First-principles data

SrCaZnAsP (Cmc2₁) was studied in r2SCAN, where its 3d-projected electron count per Zn site in the occupied bands equals 10, its centre of gravity of the occupied Zn 3d states with respect to the top of the valence band equals -7.06 eV, its 4s-projected electron count per As site in the occupied bands equals 1.8, its centre of gravity of the occupied As 4s states with respect to the top of the valence band equals -10.31 eV, its 4p-projected electron count per As site in the occupied bands equals 4.8 and its centre of gravity of the occupied As 4p states with respect to the top of the valence band equals -1.90 eV. TiNbCo (Cmcm) was studied in r2SCAN, where its CIELAB lightness L* equals 82, its a* coordinate in CIELAB color space equals -1, its CIELAB b* equals 3 and its C*ab equals 3. In2Sn2Se5 (C2/m) was studied in r2SCAN+rVV10, where its formation energy relative to the convex hull equals 63 meV per atom, its cohesive energy Ec equals 3.38 eV atom⁻¹, its ρ equals 5.52 g/cm³ and its formation energy per atom including spin-orbit coupling equals -0.519 eV atom⁻¹. Within r2SCAN, HfPdAu (P4/nmm) is found to have an absorptive part of the interband relative permittivity at 3 eV of 17 and an absorptive part of the interband relative permittivity at 5 eV of 14. Within r2SCAN+U, BaZnMn₂F₈ (P2/m) is found to have a separation of the two highest valence bands in the VBM spin channel of 0.42 eV. Within r2SCAN+U, Rb₃UI₂Br₆ (C2/m) is found to have a conduction-band effective mass of 30.00 m0. Within r2SCAN, SrCa2YAu4 (R-3m) is found to have a width of the photon-energy range with hyperbolic dispersion of 0.00 eV and an average interband contribution to Im(ε) in the 800–2500 nm range of 24. Fe₂Ni₈Ir (C2/m) was studied in r2SCAN, where its elastic modulus c46 equals 3.1 GPa. Na₃Ho₂ErS₆ (C2/m) was studied in r2SCAN shifted to the HSE06 gap, where its RI (long-wavelength limit) equals 2.21, its ion-clamped dielectric constant equals 4.88, its RI at 589 nm equals 2.31, its zero-frequency electronic birefringence Δn(0) equals 0.112, its birefringence value (Δn) at λ = 589 nm equals 0.139 and its constringence equals 16. Within r2SCAN+rVV10, InSe₃ (P1) is found to have a shear modulus μ of 11.3 GPa, a Young's modulus E of 29.0 GPa, a Poisson coefficient of 0.28, a ρ of 5.08 g/cm³, a hydrostatic bulk modulus of 20.8 GPa and a universal anisotropy of 2.8. Within r2SCAN, Y3PdAl2 (P4/mmm) is found to have an absorptive part of the interband relative permittivity at 0.5 eV of 32, an absorptive part of the interband relative permittivity at 0.75 eV of 34, an absorptive part of the interband relative permittivity at 1 eV of 40, an absorptive part of the interband relative permittivity at 1.25 eV of 25, an absorptive part of the interband relative permittivity at 1.5 eV of 25 and an absorptive part of the interband relative permittivity at 2 eV of 24. Cs₄SrHg₃F₁₂ (Im3̄m) was studied in r2SCAN, where its enthalpy of formation equals -2.6 eV atom⁻¹.